Calculated properties

| formula | case | method | remark | log10(kf/s⁻¹) at 200 °C | log10(kf/s⁻¹) at 300 °C | log10(kf/s⁻¹) at 400 °C |
|---|---|---|---|---|---|---|
| reaction RuCp2* → Ru(Cp)* + (Cp)* on Ru(0001) precovered with 7.5 NH per nm² | A = 1.59 nm² | harmonic transition-state theory on RPBE//rev-vdW-DF2 | the barrier may be too high, as the path starts above the reactants' lowest state; DFT didn't follow the whole path; may be too fast, as any rise to the separated fragments isn't counted; the reactant is unbound in this method, so this means little | -18.0 | -12.7 | -8.9 |